DFT results

Within vdW-DF3-opt1, a slab cut parallel to the (100) plane of GaSb (thickness ~14 Å, Bi replacing the outermost Sb atoms) is found to have a mean density of states in a window of roughly ±0.2 eV centred on E_F of 0.444 states/eV per atom.
CdS (P4₂/mnm) was studied in PET-MAD-S 1.6 (machine-learned potential), where its formation energy per atom equals -0.79 eV per atom. In the lab, CdS (P63mc) shows a formation enthalpy of -161.9 kJ/mol (single crystal, 298 K).
Within hybrid DFT (HSE06), a (110)-oriented La₈AgCu₂ surface (C2/m) (5.0 Å thin film) is found to have a calculated band gap of 0.00 eV.
A calcium substitutional on strontium (CaSr) in Sr₂HfAlO₆ (Fm3̄m) (substituted fraction x = 1/8) was studied in DFT (PBEsol), where its mean density of states in a window of roughly ±0.4 eV centred on E_F equals 0.509 states/eV per atom.
Within hybrid DFT (HSE06), a (001)-oriented Sr₂VN₃ surface (C2/c) (18.3 Å thin film) is found to have a surface energy of 0.97 J m-2.
Mg₅Rh₆Sn (Cmmm) was studied in DFT (r2SCAN), where its mean density of states in a window of roughly ±0.4 eV centred on E_F equals 0.433 states/eV per atom.
A neutral Ni-on-Ga antisite in LaNi3GaB (P-31m) (36-atom cell) was studied in OFR2, where its mean density of states in a window of roughly ±0.4 eV centred on E_F equals 0.580 states/eV per atom.
Within DFT (r2SCAN), the (100) surface of CaAg2SnS4 (I-42m) (9.2 Å film) is found to have an EA of 3.90 eV.
Within DFT (r2SCAN), a neutral gallium monovacancy (v_Ga) in NbV₂Ga₂ (C2/m) (30-atom cell, chemical potentials of the pure elements) is found to have an energy of formation of 3.04 eV.
Within DFT (r2SCAN), a (100)-oriented LaYSbO₂ surface (I4mm) (7.8 Å thin film) is found to have a ⟨d_NN⟩ of 2.346 angstrom, a slab thickness d between the centres of the outermost atoms of 5.993 angstrom and a min. internuclear distance of 2.100 angstrom.
A tin substitutional on germanium (SnGe) in CuAl2-type FeGe₂ (substituted fraction x = 1/16) was studied in hybrid DFT (HSE06), where its mean density of states in a window of roughly ±0.4 eV centred on E_F equals 0.237 states/eV per atom, its spin polarization around the Fermi energy equals 26.37 %, its total magnetization of the cell equals 16.6 μB and its highest spin moment of any atom equals 2.605 μB.
A neutral sulfur antisite on the germanium site (SGe) in Sc₆Ge₂PS₃ (C2/m) (36-atom cell, chemical potentials of the pure elements) was studied in DFT (PBEsol) (remark: doubtful), where its energy of formation equals -2.56 eV.
Mn2VCo6Ge3 (Immm) was studied in rev-vdW-DF2, where its magnetic moment equals 1.09 μB per atom.
Within vdW-DF-cx, InGaAl₄P₂Sb₄ (Cm) (remark: doubtful: it includes the strain energy of another functional's geometry) is found to have a formation energy per atom of -0.21 eV per atom.
Within rMS-RPBEl, Pb substituting for Ti in TiAl2 (C2/m) (1 in 18) (remark: doubtful: it includes the strain energy of another functional's geometry) is found to have an energy of substitution of 3.28 eV.
Within DFT (r2SCAN), a neutral oxygen monovacancy (VO) (4-fold site) in LaLuO₃ (P6₃/mmc) (supercell of 30 atoms) is found to have an avg. 1NN radial relaxation around the defect (+ outward, − inward) of 0.061 angstrom and a largest host-atom relaxation distance of 0.078 angstrom.
Within DFT (r2SCAN), a strontium substitutional on sodium (SrNa) in NaAg₂AlF₆ (R3̄) (substituted fraction x = 1/4) is found to have an energy of substitution of -1.43 eV.
Within DFT (PBEsol), Cr₂AgS₄ (C2/m) is found to have a K_0 of 68 GPa.
MgTiNb2O8 (C2) was studied in DFT (PBEsol), where its calculated widest gap in the density of states around E_F equals 2.587 eV and its calculated occupied-unoccupied gap equals 2.587 eV.
A neutral Ag-on-Pt antisite (site 3 of 3) in Pt5AgZn4 (P4/mmm) (40-atom cell) was studied in SOGGA, where its mean density of states in a window of roughly ±0.4 eV centred on E_F equals 0.260 states/eV per atom.
Within hybrid DFT (HSE06), Zr₃IrNi₂Zn₃ (P6̄2m) (remark: doubtful: it includes the strain energy of another functional's geometry) is found to have a formation energy per atom of -0.48 eV per atom.
Within DFT (PBEsol), the (110) surface of CaAuBi (F-43m) (9.7 Å film) is found to have a calculated band gap of 0.00 eV.
Within DFT (PBEsol), Na₄MoN₂SO (P1) is found to have a volume per atom of 17.4 Å^3/atom.
Within B3LYP, BaMoO₄ (C2/c) is found to have a calculated widest gap in the density of states around E_F of 5.847 eV and a calculated occupied-unoccupied gap of 5.847 eV. Experiment gives BaMoO4 (scheelite, I41/a) an optical gap of 4.3 eV (powder, solid-state synthesis at 900 C, crystallite size 154 nm, UV-Vis absorption).
Within SevenNet-0 (machine-learned potential), Sr₃PbO₄ (Pm3̄m) is found to have a K_0 of 74 GPa.
Within DFT (PBEsol), a hafnium substitutional on tantalum (HfTa) (site 1 of 3) in Ta₃Nb₂C₂N₃ (P3m1) (substituted fraction x = 1/12) is found to have an energy of substitution of 0.29 eV.
Within rVV10, α-As₂Te₃ (C2/m) is found to have a lattice parameter a of 14.59 angstrom, a b-axis lattice constant of 4.133 angstrom and a lattice parameter c of 10.20 angstrom. When it is measured, a = 14.4 Å (300 K, on the paper's own axes).
a (100)-oriented Ba₂Sr₃Pd surface (Immm) (8.8 Å thin film) was studied in HSE12 (remark: doubtful: it includes the strain energy of another functional's geometry), where its surface energy equals 0.42 J m-2.
YScSe₂ (P4/mmm) was studied in DFT (r2SCAN), where its lattice parameter a equals 3.983 angstrom and its lattice parameter c equals 5.632 angstrom.
A sheet of Tl2O2ClBr (Pmm2) (3 layers) was studied in r2SCAN+D3(BJ), where its conduction-band effective mass equals 0.28 m0.
Within DFT (PBEsol), a (110)-oriented MgScRhPt surface (F4̄3m) (4.5 Å thin film) is found to have a mean density of states in a window of roughly ±0.2 eV centred on E_F of 0.339 states/eV per atom.
Within BLYP, a neutral silicon monovacancy (VSi) (site 1 of 2) in SnSi₂Ge₃ (P4̄m2) (supercell of 24 atoms) is found to have a calculated occupied-unoccupied gap of 0.000 eV.